[r2SCAN+rVV10] fluorinated monoclinic HfO2(-111), with 18.3 F per nm², reaction Hf(OCH3)* + F* + Si(CH3)3(OCH3)(g) → Hf(OCH3)2* + SiF(CH3)3(g) at a top Hf atom (originally bonded to 6 F; already out on the surface, 6.3 Å from its lattice site), in a rebuilt form of the surface, 1.31 nm² cell (remark: not checked against measurements; includes a rearrangement of the surface; the surface has many rebuilt forms, and lower ones may exist; the surface is metastable, as it has a lower form): reaction energy of the ligand's uptake = -0.37 eV
[r2SCAN+rVV10] GaF3(01-12) at its sixfold site, reaction Ga(HCOO)2* + F* + HCOOH(g) → Ga(HCOO)3* + HF(g) at a top Ga atom (originally bonded to 6 F), 2.01 nm² cell (remark: not checked against measurements; a state may be metastable): reaction energy of the ligand's uptake = -0.02 eV